Simulation summary

Crystal; Case; Method; Remark; Result
gaseous FeOCl; name: chlorooxoiron; ωB97M-V without VV10//ωB97X-D3(BJ); a ground state's spin is unsure; μ 0.46 D
AlMe2Cl on clean TaC(100); molecularly adsorbed at 0.78 per nm²; r2SCAN+rVV10; -; "shortest bond from adsorbate Cl to surface Ta 2.66 Å; shortest bond from adsorbate C to surface Ta 2.61 Å; shortest bond from adsorbate Al to surface C 2.03 Å; largest change in Al-Cl bond length on adsorption 0.135 Å; largest change in Al-C bond length on adsorption 0.078 Å"
β-Si3N4(0001) surface with 6.0 NH2 and 6.0 NH groups per nm²; "etch step (*N)Si(OH)3 + H2O(g) → *NH + Si(OH)4(g) (H2O breaking the last Si-N back bond; once the site has reacted with 2 H2O), surface unit cell of 1.50 nm²"; ωB97M-V//r2SCAN+rVV10; r2SCAN+rVV10 missed its lab check on barriers; "barrier height measured from the adsorbed state 1.80 eV; E_TS relative to the separated reactants 1.26 eV; reverse reaction barrier with the products still adsorbed 2.50 eV"
clean Mo(110) surface; "reaction SiH3(NiPr2) → SiH2(NiPr2)* + H* (SiH3(NiPr2) = (diisopropylamino)silane) at a full inhibitor layer of butanethiol (bound by BuSH → C4H9S* + ½ H2; 5.9 per nm²), less one molecule per cell,, 1.54 nm² surface unit cell"; r2SCAN+rVV10; "not checked against measurements; other bonds change too"; reaction energy to the adsorbed products, relative to the separated reactants -0.74 eV